Simulation summary

crystal; system; functional; remark; result
bare (-111) surface of the monoclinic polymorph of ZrO2; ordered monolayer of the alcohol C4H10O (R-OH → RO* + H*, R = butyl, H* on a surface anion), 4.51 molecules per nm², 2 per cell; rev-vdW-DF2; "not checked against measurements; protons moved, so the layer isn't quite the equation's product"; "grafting energy per molecule from the vapour onto the ungrafted surface (favourable when negative) -1.53 eV; area-normalized reaction energy with respect to the uncoated substrate and the vapor (negative values favorable) -6.9 eV/nm²"
aqueous SiH(GeH3)2-OH + HF + H3O⁺ reaction (Si–O cleavage, SiGe cluster model); 3 further explicit waters, etchant at 1 mol/L, its parts already together, associative path; ωB97M-V/SMD//B3LYP-D4; "this method missed its lab check; the change with temperature is unreliable"; "ΔG‡ at 80 °C (maximum rise in G from the reactants or any prior minimum) 53.5 kJ mol⁻¹; log10 k (Eyring, per bond, k in s⁻¹, 80 °C, 1 M preassociated etchant) 4.9"
amorphous In-Ga-Zn oxide (In:Ga:Zn = 4:1:1); "O atom (bonded to 4 In; 3.49 Å from the defect) at interstitial H (charge -1; as a hydroxyl; nearest metals Zn at 2.5 Å, In at 2.5 Å, In at 2.7 Å, In at 2.8 Å and In at 3.0 Å)"; HSE06 on r2SCAN geometries; "such values missed their lab check; a learned potential made the glass; metals trap two of the electrons, and in HSE06 such forms are almost never as stable as charge +1; includes a lasting rearrangement of the glass"; C_Q (e²qQ/h) of ¹⁷O 3.07 MHz
Si dangling bond (three O back-bonds) near the interface of nitrided SiO2 on Si0.75Ge0.25(110), the Si0.75Ge0.25 being strained to Si; 6.1 Å into the amorphous SiO2 from interface 1, total charge 0, reaction: Si• + HF → Si-F + H; HISS; "one path at one site in one model; the released atom ends up bonded, not free; the reactants have a lower arrangement; not checked against measurements"; "E_a,fwd 1.00 eV; E_FS − E_IS -1.80 eV"
zinc oxide; Sn_Zn-Ag_Zn associate, charge +2, spin 1/2, about C1 symmetry, nucleus: Zn with 4 O at 1.96 to 1.98 Å, 3.47 Å from the atom with the most spin; HSE06; -; "spin density integrated over the atom's Voronoi cell 0.004 electrons; integrated s spin density inside the atomic PAW sphere -0.001 electrons; d-projected spin magnetization within the atom's PAW sphere 0.006 electrons"
bilayer WSSe with the S–S interface (Se–W–S/S–W–Se) and AbA BcB stacking; under a vertical pressure of 2 GPa, sites lettered from the bottom, anions in capitals; HSE06 on r2SCAN+rVV10 geometries; not checked against measurements; "energy splitting of the two highest occupied bands at K 96 meV; site-averaged interlayer electrostatic potential difference φ_upper − φ_lower -87.4 mV"
β-Si3N4(0001) with 6.0 NH2 and 6.0 NH per nm²; etch step (*N)2(*NH)Si(OCH3) + HCl(g) → (*N)2SiCl(OCH3)···*NH2 (HCl adding across the Si-N back bond (to *NH)), 1.50 nm² cell; RPBE//r2SCAN+rVV10; "not checked against measurements; a proton is already shared or passed in the adsorbed state"; adsorption energy E_ads before reaction (negative = exothermic) -0.56 eV
palladium diffusion along the (11-22)[1-100] symmetric tilt grain boundary in hexagonal close-packed ruthenium; -; r2SCAN; this method missed its lab check; "activation energy for diffusion along [1-100] (including any defect formation energy) 4.22 eV; activation energy for diffusion along [11-2-3] (including any defect formation energy) 3.45 eV; activation energy in the easiest direction minus the bulk value -1.52 eV; activation enthalpy of s·δ·D_gb relative to volume diffusion, lowest-energy direction -1.77 eV"